We ran PW6B95-D3(BJ)//ωB97X-D3(BJ) on gaseous Pt(CH3CH2O)F5 (remark: the singlet is spin-contaminated, so the true gap may be twice this; strong spin-orbit coupling is left out) and found that its energy of the singlet relative to the triplet is 3.7 kJ/mol.
When gaseous Mo(CH2CHCHCH2)2 is calculated with PW6B95-D3(BJ)//ωB97X-D3(BJ), the energy of the singlet relative to the triplet is 13.1 kJ/mol.
When gaseous RhH(OH)Cl3 is calculated with PW6B95-D3(BJ)//ωB97X-D3(BJ) (remark: a species has a lower, rearranged form), the energy of the singlet relative to the triplet is 17.7 kJ/mol.